Calculated properties

Co<sub>2</sub>FeNRh (space group P2/m), substitutional C impurity at the N site (C<sub>N</sub>), 1 in every 6 substituted
functional: HSE06 hybrid DFT
density of states within about 0.4 eV of the Fermi level: 0.240 states/eV per atom
spin polarisation near the Fermi level: -61.84 %
net spin moment of the cell: 47.86 μB
largest spin moment on one atom: 3.272 μB

Nb3Mo3PbGe (space group R3)
functional: HSE12
density of states within about 0.4 eV of the Fermi level: 0.309 states/eV per atom

Pd<sub>2</sub>PtSn<sub>4</sub> (space group C2/m)
functional: r2SCAN meta-GGA
density of states within about 0.4 eV of the Fermi level: 0.330 states/eV per atom

InPd<sub>2</sub>S<sub>3</sub> (space group P-3m1), substitutional Sn impurity at the In site (Sn<sub>In</sub>), 1 in every 6 substituted
functional: DFT (PBEsol)
density of states within about 0.4 eV of the Fermi level: 0.432 states/eV per atom

Ca<sub>3</sub>La<sub>2</sub> (space group R-3m)
functional: DFT-LDA
density of states within about 0.4 eV of the Fermi level: 1.346 states/eV per atom

ScZn2Ga (space group P4/mmm), Pb substituting for Ga, 1 in 8
functional: r2SCAN+SOC
density of states within about 0.4 eV of the Fermi level: 0.478 states/eV per atom

C<sub>2</sub>Ga<sub>2</sub>MnV<sub>3</sub> (space group P3m1), substitutional Pb impurity at the Ga site (Pb<sub>Ga</sub>) (next to 6 Ga and 6 V), with 25% lead
functional: DFT-LDA
remark: doubtful: the run may have ended in a false, metastable or unconverged electronic or spin state
density of states within about 0.4 eV of the Fermi level: 0.883 states/eV per atom
net spin moment of the cell: 0.000 μB
largest spin moment on one atom: 0.000 μB

VPt6Pd (space group P4/mmm), neutral V vacancy, 32-atom cell
functional: r2SCAN meta-GGA
density of states within about 0.4 eV of the Fermi level: 1.030 states/eV per atom

GaMn<sub>2</sub>Zn<sub>5</sub> (space group Pbam)
functional: BEEF-vdW
density of states within about 0.4 eV of the Fermi level: 0.457 states/eV per atom
spin polarisation near the Fermi level: -13.17 %
largest spin moment on one atom: 2.720 μB

Bi<sub>2</sub>Ca<sub>4</sub>Sb (space group I-42d)
functional: MS-PBEl
density of states within about 0.4 eV of the Fermi level: 0.582 states/eV per atom

Mo<sub>2</sub>Si<sub>8</sub>TiW (space group P4/mmm), neutral vacancy on the Si sublattice (V<sub>Si</sub>) (next to 1 Mo, 5 Si and 4 Ti), simulation box of 48 atoms
functional: HSE06 hybrid DFT
density of states within about 0.4 eV of the Fermi level: 0.208 states/eV per atom

Ba<sub>3</sub>Sb<sub>3</sub>Sr<sub>2</sub> (space group P6<sub>3</sub>/mcm)
functional: DFT (PBEsol)
density of states within about 0.4 eV of the Fermi level: 0.478 states/eV per atom

Ir<sub>2</sub>PdY<sub>4</sub> (space group R-3m), substitutional Zr impurity at the Y site (Zr<sub>Y</sub>) (7-fold site), 1 in every 16 substituted
functional: r2SCAN meta-GGA
density of states within about 0.4 eV of the Fermi level: 0.506 states/eV per atom

Ta4GeSi (space group P4/mcc)
functional: rev-vdW-DF2
density of states within about 0.4 eV of the Fermi level: 0.594 states/eV per atom

IrRu<sub>4</sub> (space group R-3m)
functional: r2SCAN+D3(BJ)-ATM+SOC
density of states within about 0.4 eV of the Fermi level: 0.956 states/eV per atom

AlCoFeNi (space group F-43m), neutral Ni-on-Fe antisite (Ni<sub>Fe</sub>), simulation box of 32 atoms
functional: MS1
density of states within about 0.4 eV of the Fermi level: 0.599 states/eV per atom
spin polarisation near the Fermi level: -46.65 %
net spin moment of the cell: 38.59 μB
largest spin moment on one atom: 3.049 μB